First-principles data

Vanadium (V, which isn't a vacancy) on Si's site next to interstitial H in 4H-SiC (space group P63mc) (4H polytype, charge -1, spin 1/2, on the hexagonal site of Si, about Cs symmetry, nucleus: C with 3 Si at 1.85 Å and 1 V at 2.07 Å, 2.07 Å from the atom with the most spin) was studied in DD-PBE0 on HSE06 geometries (remark: a mean over unlike nuclei or directions), where its A_iso(¹³C) equals -12.1 MHz, its ¹³C anisotropic hyperfine parameter b (A∥ = a + 2b) equals -1.42 MHz and its net spin within the atom's Voronoi cell equals 0.008 electrons.

Au on C's site in C (space group Fd-3m) (charge -2, spin 1/2, about Cs symmetry, nucleus: C with 4 C at 1.52 to 1.55 Å, 2.32 Å from the atom with the most spin, mean of 2 alike) was studied in r²SCAN on HSE06 geometries (remark: in a test radical the isotropic part was over 25% off the all-electron value), where its A_iso(¹³C) equals 35.5 MHz and its ¹³C anisotropic hyperfine parameter b (A∥ = a + 2b) equals 3.03 MHz.